compound	space group	system	method	result	experimental value
Zr<sub>2</sub>BO<sub>8</sub>P	I-4m2	-	DFT-r2SCAN	shear modulus G 110 GPa; Young's modulus E 282 GPa	-
ZnCd<sub>2</sub>BeAs<sub>8</sub>	P1	-	r2SCAN+rVV10	K<sub>0</sub> 59 GPa	-
monoclinic NbYO<sub>4</sub>	-	-	DFT-HSE06	calculated E<sub>g</sub>^dir 5.38 eV	optical gap 4.4 eV (luminescence excitation spectrum)
LiCrSe<sub>2</sub>O<sub>6</sub>	P3	-	r2SCAN+U	K<sub>0</sub> 55 GPa	-
SnNb<sub>2</sub>Hf	P4<sub>2</sub>/mmc	(100) slab	DFT-PBEsol	surface energy σ 2.05 J m⁻²	-
Re<sub>6</sub>Ra<sub>4</sub>O<sub>19</sub>	I23	-	DFT-r2SCAN	volume 14.7 A^3/atom	-
LiZnGaGeP2S2	P2	-	DFT-r2SCAN	r2SCAN-BTE κ<sub>l</sub> ∥ a at 300 K 22.80 W m-1 K-1; lattice contribution to the thermal conductivity along b at 300 K (Boltzmann transport, r2SCAN meta-GGA) 6.16 W m-1 K-1; κ<sub>L</sub> along c at 300 K (r2SCAN-BTE) 22.21 W m-1 K-1; cutoff MFP giving half of the total lattice thermal conductivity at 300 K by the BTE with the r2SCAN meta-GGA 181.7 nm; lattice contribution to the thermal conductivity at 300 K (directional average, single isotope per element, r2SCAN + BTE) 18.05 W m-1 K-1; proportion of heat-carrying phonon scattering due to four-phonon interactions in an r2SCAN BTE calculation at 300 K 9.0 %	-
MgBe2S3	Cc	-	GW (G0W0@r2SCAN)	calculated bandgap 4.93 eV	-
BeWO<sub>9</sub>P<sub>2</sub>	P2/c	temperature: 300	DFT-r2SCAN	κ<sub>L</sub> along c at 300 K (r2SCAN-BTE) 10.67 W m-1 K-1	-
SnTe<sub>3</sub>O<sub>8</sub>	Ia-3	-	r2SCAN, averaged at 300 K, over all directions	avg. m<sub>h</sub>* 12.09 m0	-
LiBO2	R-3c	(01-12) surface	DFT-r2SCAN	surface energy σ 0.09 J m⁻²	-
Li4ScCl7	F-43m	temperature: 300	Boltzmann equation in PET-MAD, on a structure that the potential relaxed and DFT didn't	average phonon thermal conductivity at 300 K from Boltzmann transport with an ML potential 1.85 W m-1 K-1; lattice thermal conductivity along the most conductive direction at 300 K from the Boltzmann transport equation with a machine-learned potential 1.85 W m-1 K-1; min. principal κ<sub>L</sub> (300 K, BTE, MLIP) 1.85 W m-1 K-1; highest-to-lowest directional ratio of lattice thermal conductivity κ<sub>l</sub> at 300 K obtained by solving the BTE with a machine learning potential (MLP) 1.00; directionally averaged lattice thermal conductivity κ<sub>L</sub> of the isotopically pure crystal at 300 K from the phonon BTE with an ML potential 1.87 W m-1 K-1; avg. phonon linewidth/frequency (300 K, BTE, ML potential) 4.80 %	-
TiTaVO6	P42nm	-	r2SCAN, with HSE06's ε∞	highest phonon frequency at Γ with the non-analytical term correction 843 cm⁻¹; refractive index for light polarised along the slowest principal axis 2.42	-
SnZr<sub>5</sub>Te<sub>2</sub>	I4/mcm	(211) slab	r2SCAN+rVV10	WF 3.81 eV	-
Al<sub>4</sub>Zn<sub>4</sub>MgCaGe<sub>4</sub>	P-3m1	-	DFT-r2SCAN	phonon-limited resistivity along the most conductive direction at 300 K 8.95 μΩ-cm; ρ<sub>max</sub>/ρ<sub>min</sub> over crystal directions 27.92; ρ<sub>ph</sub>(77 K) from Ziman's formula with r2SCAN 2.02 μΩ-cm; phonon-limited (1/ρ)(dρ/dT) at T = 300 K from r2SCAN 0.369 % per K; r2SCAN Drude scattering time τ at 300 K 29.7 fs; plasma energy ħω_p (r2SCAN) 3.54 eV	-
Sn<sub>5</sub>TeS<sub>4</sub>	Pnma	-	DFT-r2SCAN	calculated bandgap 1.02 eV	-
CsPrMgCd2S5	P3m1	-	DFT-r2SCAN	volume 27.3 A^3/atom	-
Al<sub>2</sub>MgO<sub>4</sub> spinel	-	-	r2SCAN, Reuss's bound at 300 K	B<sub>R</sub> (300 K, r2SCAN) 193.1 GPa	bulk modulus 197 GPa (spinel, adiabatic)
W5Si3Te3Se7S6	Pm	-	r2SCAN+rVV10	density 5.83 g/cc; energy above the lowest-energy combination of other phases 75 meV per atom; cohesive energy of the solid 4.75 eV atom⁻¹	-
WLiSbO<sub>6</sub>	R3	-	DFT-r2SCAN	shear modulus G 104 GPa; Young's modulus E 243 GPa	-
La<sub>4</sub>Tl<sub>8</sub>K<sub>4</sub>SeS<sub>11</sub>	Pm	-	a fit to the RPA's screening (on r2SCAN's bands)	inverse screening length μ 1.16 Å⁻¹	-
Ta<sub>2</sub>Zn<sub>4</sub>O<sub>9</sub>	P-3c1	-	DFT-r2SCAN	lattice thermal conductivity along the most conductive direction at 300 K (BTE, r2SCAN) 3.10 W m-1 K-1	-
orthorhombic MgGeN<sub>2</sub>	-	temperature: 300	DFT-r2SCAN	κ<sub>L</sub> along c at 300 K (r2SCAN-BTE) 67.63 W m-1 K-1	-
ZnGeN<sub>2</sub>	P-4m2	temperature: 300, grain: 20	Boltzmann equation in PET-MAD, on a structure that the potential relaxed and DFT didn't	κ<sub>l</sub>,avg (grain size 20 nm, 300 K, MLIP-BTE) 12.87 W m-1 K-1	-